Simulation summary

[r2SCANh] ε-bismuth sesquioxide: calculated minimum direct band gap = 3.29 eV, calculated band gap including spin-orbit coupling = 3.20 eV, mass per unit volume = 8.52 g/cm³, signed distance to the hull of all other phases (positive above) = -46 meV per atom [expt.: Bi2O3 (P21/c): band gap = 2.8 eV (approximate); Bi2O3 (α, P21/c): density = 9.4 g/cm³ (X-ray density); Bi2O3 (β, tetragonal, P-421c): band gap = 2.58 eV]
[r2SCAN+rVV10] Sm₃GaO₆ [Cmc2₁]: mass per unit volume = 7.26 g/cm³, signed distance to the hull of all other phases (positive above) = -14 meV per atom
[r2SCAN+rVV10] Ge5SeS4 [C2/m]: mass per unit volume = 4.76 g/cm³, signed distance to the hull of all other phases (positive above) = 119 meV per atom, E_coh = 3.70 eV atom⁻¹
[r2SCAN+rVV10] Ga₆SnTe₁₀ [C2]: atomic volume = 31.7 Å^3/atom